Q: What does r2SCAN+rVV10 give for cotunnite (PbCl2)?
A: The a-axis hole effective mass is 0.66 m0, the m_h* along b is 0.96 m0 and the c-axis hole mass m_h,c is 1.2 m0.

Task: estimate the r2SCAN+rVV10 result for 1T-ZrSe2.
Answer: hole effective mass m_h* in the (001) plane 1.9 m0 and c-axis hole mass m_h,c 0.22 m0

Task: estimate the r2SCAN+rVV10 result for CsGeBrF2 (P21/m).
Answer: a-axis hole effective mass 0.53 m0, m_h* along b 12 m0 and effective mass of holes along c* 29 m0

Q: What does r2SCAN+U give for AlVAsO6 (P42nm)?
A: The hole effective mass m_h* in the (001) plane is 12 m0 and the c-axis hole mass m_h,c is 10 m0.

Task: estimate the r2SCAN+U+rVV10 result for Ti2Cs3Br9 (Cmc21).
Answer: m_h* along b 5.5 m0, a-axis hole effective mass 15 m0 and c-axis hole mass m_h,c 29 m0

Q: What does r2SCAN+rVV10 give for Na3SiTe3 (P21/c)?
A: The m_h* along b is 1.4 m0, the hole effective mass m_h* at 5° from the (100) normal is 2.2 m0 and the m* of holes at 5° from the c-axis is 5.8 m0.

Q: What does r2SCAN+rVV10 give for Na3YSc2Te6 (C2/m)?
A: The a-axis hole effective mass is 0.32 m0, the m_h* along b is 0.32 m0 and the effective mass of holes along c* is 2.9 m0.

Q: What does r2SCAN+U give for MoWGaO6 (Pc)?
A: The m_h* along b is 7.4 m0, the m* of holes at 18° from the c-axis is 8.7 m0 and the hole effective mass m_h* at 18° from the (100) normal is 8.9 m0.

Q: What does DFT-r2SCAN give for NaHF2 (Pnnm)?
A: The c-axis hole mass m_h,c is 5.2 m0, the a-axis hole effective mass is 38 m0 and the m_h* along b is 49 m0.

Q: What does r2SCAN+rVV10 give for PdFr2Po2 (Immm)?
A: The m_h* along b is 0.25 m0, the a-axis hole effective mass is 1.5 m0 and the c-axis hole mass m_h,c is 2.0 m0.

Q: What does r2SCAN+rVV10 give for CuBrCl (Cmc21)?
A: The a-axis hole effective mass is 3.1 m0, the c-axis hole mass m_h,c is 3.8 m0 and the m_h* along b is 45 m0.

Q: What does DFT-r2SCAN give for ThH2Se (Pmmn)?
A: The c-axis hole mass m_h,c is 0.33 m0, the m_h* along b is 0.56 m0 and the a-axis hole effective mass is 3.7 m0.